DFT results

PBEsol run on CrW (110) (space group Pm-3m), 6.4 Å thick finished: electronic DOS in a window of about ±0.2 eV centered on the Fermi energy = 1.118 states/eV per atom
r²SCAN run on Au7In6Sn2 (space group R3) finished: electronic DOS in a window of about ±0.4 eV centered on the Fermi energy = 0.382 states/eV per atom
SCAN run on GaNaK2I4 (space group P2/m), neutral Ga_I (next to 2 Ga, 3 K and 1 Na), 32-atom host supercell finished: calculated largest gap near E_F = 1.522 eV, calculated HOMO-LUMO gap = 0.393 eV
optB88-vdW run on TcBr3 (space group Pmmn), neutral V_Br (site 3 of 4), 32-atom simulation cell, Br-rich chemical potentials finished: defect formation enthalpy ΔH_f = 2.62 eV
optB88-vdW run on V2Y2O7 (space group Fd-3m) finished: electronic DOS in a window of about ±0.4 eV centered on the Fermi energy = 0.476 states/eV per atom, degree of spin polarisation around E_F = 98.79 %, largest on-site spin moment = 1.005 μB
TASK run on MnSc6As2 (space group P-62m) finished: electronic DOS in a window of about ±0.2 eV centered on the Fermi energy = 0.587 states/eV per atom
SevenNet-l3i5+D3(BJ) (machine-learned potential) run on InGa3AlN5 (space group Imm2), neutral N vacancy (site 1 of 5), 50-atom cell, from the pure elements finished: defect formation enthalpy ΔH_f = 5.29 eV
HISS run on IrBaSbO6 (11-20) (space group P312), 8.0 Å thick finished: largest on-site spin moment = 0.637 μB
HSE06 run on Mo2Zr2C3 (space group R3m), neutral Zr_i, relative to the pure elements, supercell of 28 atoms (remark: doubtful: it includes the strain energy of another functional's geometry) finished: defect formation enthalpy ΔH_f = 3.40 eV
SevenNet-0 (machine-learned potential) run on GaFe2Ti3 (110) (space group P4/mmm), 8.2 Å thick finished: surface energy γ = 1.68 J/m²
r²SCAN run on HgNa3F6 (space group R3), neutral Cu_i, relative to the pure elements, supercell of 30 atoms finished: defect formation enthalpy ΔH_f = -5.61 eV
N12 run on TaB2 (110) (space group I41/amd), 11.2 Å thick finished: electronic DOS in a window of about ±0.2 eV centered on the Fermi energy = 0.269 states/eV per atom
HSE06 run on MnZr5Sb2 (100) (space group I4/mcm), 11.0 Å thick finished: electronic DOS in a window of about ±0.2 eV centered on the Fermi energy = 0.552 states/eV per atom, degree of spin polarisation around E_F = 20.30 %, largest on-site spin moment = 2.879 μB
PET-OMAD-S+D3(BJ) (machine-learned potential) run on Hg2Cu4Ge2Te3S5 (space group Pm) finished: average volume per atom = 21.7 Å³/atom
BEEF-vdW run on Ni2AuSn4 (space group R-3m), Ag substituting for Ni, 1 in 8 finished: electronic DOS in a window of about ±0.4 eV centered on the Fermi energy = 0.427 states/eV per atom
r²SCAN run on WMg2SrN4 (space group Pmn21), neutral V_N (3-fold site), relative to the pure elements, supercell of 32 atoms (remark: doubtful: a label or description may not fit the structure that was computed) finished: defect formation enthalpy ΔH_f = 3.97 eV
r²SCAN run on ZnCdMg2O4 (space group Cm) finished: CBM effective mass = 0.26 m₀
r²SCAN+D3(BJ) run on WTaS2Se2 (space group R3m), Br_Se (next to 3 W), 1 out of 8 (remark: doubtful: the average over energy may be far from the value at the Fermi level itself, and can even change the other way) finished: electronic DOS in a window of about ±0.4 eV centered on the Fermi energy = 0.363 states/eV per atom
r²SCAN run on Cu2RhMg (space group P4/mmm), neutral Cu_Rh, 32-atom host supercell finished: average nearest-neighbor outward relaxation at the defect site = -0.010 Å, maximum change in position of a host atom = 0.023 Å
PBEsol run on Hg2ZnTe3 (space group Cmc21) finished: calculated energy gap = 0.00 eV
GAM run on ZnMg2O3 (space group C2/c) finished: formation energy from the elements = -1.87 eV per atom
r²SCAN+D3(BJ) run on NbW2MoS8 (space group Pmm2), neutral S-on-W antisite (site 1 of 2), 24-atom cell finished: electronic DOS in a window of about ±0.4 eV centered on the Fermi energy = 0.364 states/eV per atom
r²SCAN run on BaPd3Ge (space group Imma), As substituting for Ge, 1 in 6 finished: electronic DOS in a window of about ±0.4 eV centered on the Fermi energy = 0.391 states/eV per atom
mBJ run on AgAuN2O6 (space group P2) (remark: doubtful) finished: CBM effective mass = 2.92 m₀